Computed values

DFT-r2SCAN gives Ba₂Sn₃O₈ [C2/m] a crystallographic density Dx of 5.97 g/cm^3, a decomposition energy ΔEd (compound minus competing phases) of 44 meV/atom and an E_coh of 5.06 eV per atom. DFT-r2SCAN predicts that Tl₁₂Ru₁₂O₄₁ [P3m1] has a crystallographic density Dx of 8.93 g/cm^3, a decomposition energy ΔEd (compound minus competing phases) of 1 meV/atom, an E_coh of 4.39 eV per atom and a density of states at the Fermi level of 0.22 per eV per atom. DFT-r2SCAN predicts that Ca₂Sc₃HfO₈ [Pmn2₁] has a crystallographic density Dx of 5.21 g/cm^3, a decomposition energy ΔEd (compound minus competing phases) of 64 meV/atom, an E_coh of 6.80 eV per atom and a density of states at the Fermi level of 0.20 per eV per atom. DFT-HSE06 gives Sr₇BeMn₁₆F₄₈ [P31m] a crystallographic density Dx of 3.62 g/cm^3 and a decomposition energy ΔEd (compound minus competing phases) of 53 meV/atom. r²SCAN+rVV10 predicts that BaMg₄Te₄S [P2₁3] has a crystallographic density Dx of 3.86 g/cm^3, a decomposition energy ΔEd (compound minus competing phases) of 101 meV/atom and an E_coh of 3.54 eV per atom. r²SCAN+U predicts that Co7Au9O16 [C2/m] (no spin) has a crystallographic density Dx of 11.10 g/cm^3. DFT-r2SCAN predicts that YBe₂AlB₁₂ [C2/c] has a crystallographic density Dx of 3.28 g/cm^3, a decomposition energy ΔEd (compound minus competing phases) of 87 meV/atom, an E_coh of 5.78 eV per atom and a density of states at the Fermi level of 0.04 per eV per atom. DFT-r2SCAN gives Zr₇Co₄As₈ [F4̄3m] a crystallographic density Dx of 6.66 g/cm^3, a decomposition energy ΔEd (compound minus competing phases) of 67 meV/atom and an E_coh of 5.24 eV per atom. r²SCAN+rVV10 predicts that Cs₄Pr₆OsI₁₃ [C2/m] has a crystallographic density Dx of 5.00 g/cm^3 and a decomposition energy ΔEd (compound minus competing phases) of -14 meV/atom. DFT-r2SCAN gives Ga2Ir3Se4 [P21/c] a crystallographic density Dx of 10.38 g/cm^3, a decomposition energy ΔEd (compound minus competing phases) of 29 meV/atom and an E_coh of 4.57 eV per atom. DFT-PBEsol gives Cu₂Sc₂O₅ [Pna2₁] a crystallographic density Dx of 4.94 g/cm^3 and a decomposition energy ΔEd (compound minus competing phases) of 69 meV/atom. r²SCAN+U+rVV10 gives CuV₂O₆ (copper metavanadate) [Pbam] a crystallographic density Dx of 3.87 g/cm^3 and a decomposition energy ΔEd (compound minus competing phases) of 93 meV/atom.